LaScOSe2 [P4/nmm] by MACE-MPA-0 (machine-learned potential) → average volume per atom 22.3 Å³ per atom
NiPt4Co5 [Pmmm] by DFT-PBEsol → average volume per atom 12.5 Å³ per atom